Formula  Case  Theory  Remark  Result
single oxygen vacancy near the interface between (100)-oriented orthorhombic Hf0.5Zr0.5O2 and the amorphous Al2O3 beneath it  2.1 Å from interface 1 on the o-Hf0.5Zr0.5O2 side, site with 2 Hf and 1 Zr neighbours  r2SCAN meta-GGA  one site in one model; the same calculation in HSE06 missed its lab check  E(+2/+1) − E_v, orthorhombic Hf0.5Zr0.5O2 3.34 eV; E(+1/0) − E_v, orthorhombic Hf0.5Zr0.5O2 3.71 eV
single oxygen vacancy near the interface between (100)-oriented orthorhombic Hf0.5Zr0.5O2 and the amorphous SiO2 beneath it  at a depth of 3.0 Å in orthorhombic Hf0.5Zr0.5O2, measured from interface 1  TASK  one site in one model; the same calculation in HSE06 missed its lab check  E(+1/0) − E_v, orthorhombic Hf0.5Zr0.5O2 3.70 eV; E(0/-1) − E_v, orthorhombic Hf0.5Zr0.5O2 4.64 eV; E(-1/-2) − E_v, orthorhombic Hf0.5Zr0.5O2 4.73 eV